DFT results

| Compound | Symmetry | Case | Method | Remark | Result |
|---|---|---|---|---|---|
| tetragonal Al1 In1 P2 | P-4m2, No. 115 | interstitial tungsten atom | r²SCAN | the spin is unsure; a lower state may be missing | μ_W in the PAW sphere at defect charge state q = +3 1.62 μ_B; μ_W in the PAW sphere at defect charge state q = +2 1.42 μ_B; μ_W in the PAW sphere at defect charge state q = +1 0.70 μ_B |
| W(110) (clean surface) | - | ordered monolayer of the phosphonic acid C6H7O3P (R-PO(OH)2 → RPO3H* + ½ H2, R = phenyl), surface density 4.04 molecules per nm², 2 in each cell | rev-vdW-DF2 | a ring has leant over, and binds through its carbons; a proton has passed between the heads, so the equation gives their average form | average number of bonds anchoring the adsorbate to the surface 6.5 per molecule; average C(molecule)–W(surface) bond distance 2.43 Å |